r2SCAN+rVV10 predicts that an Ag_i center in Sc2TeSe2 [Fddd] (remark: may include the filling of a band) has a binding energy of one added Ag atom of -0.84 eV.

r2SCAN meta-GGA gives TiMo2Au [P4/mmm] a formation energy of -0.24 eV/atom.

r2SCAN+rVV10 gives a (10-11)-oriented LiSbTe2 surface [P-3m1] (remark: may be polar) a surface energy of 0.73 J/m2.

r2SCAN meta-GGA predicts that the (111) facet of TlCd2O2(BO3) [P2/m] has a surface energy of 0.66 J/m2.

GW (G₀W₀@r2SCAN) predicts that TaVO5 [Cmcm] has a calculated band gap of 4.15 eV.

HSE06 hybrid DFT predicts that bismuth diselenide [C2/m] has a calculated least direct gap of 1.21 eV and a calculated band gap with spin-orbit coupling of 0.65 eV.

r2SCAN meta-GGA gives Co11Ga [P-3m1] a density of 9.10 g/cm³, an energy above competing phases of 43 meV/atom, a cohesive energy of 4.56 eV/atom and a states at Fermi level of 0.78 per eV per atom.

HSE06 hybrid DFT gives NaZn3GaS5 [P2_12_12_1] a calculated band gap of 3.39 eV.

r2SCAN meta-GGA predicts that Na2CaAl2SiO4(PO4)2 [Ibca] has a magnetic moment of 0.00 μB/atom.

r2SCAN meta-GGA gives potassium zinc pyrophosphate [P4_2/mnm] a calculated band gap of 5.00 eV.

When Fe2O3 (R-3c) is measured, the formation enthalpy is -824.2 kJ/mol. r2SCAN+U gives ferric oxide [C2/m] a formation energy of -1.66 eV/atom.

r2SCAN+U gives Y6CoV5O24 [F222] a magnetic moment of 0.11 μB/atom.

r2SCAN+rVV10 predicts that Mg2HgSe3 [Cc] has a density of 4.99 g/cm³, an energy above competing phases of 33 meV/atom and a cohesive energy of 3.11 eV/atom.

r2SCAN meta-GGA predicts that Y2Zr5O13 [P1] has a density of 5.79 g/cm³, an energy above competing phases of 47 meV/atom and a cohesive energy of 7.44 eV/atom.

r2SCAN meta-GGA gives GeSi3 [P-3m1] a magnetic moment of 0.00 μB/atom.

r2SCAN+rVV10 predicts that the (100) surface of HgCd3Te2Se2 [Pmn21] has a surface energy of 0.33 J/m2.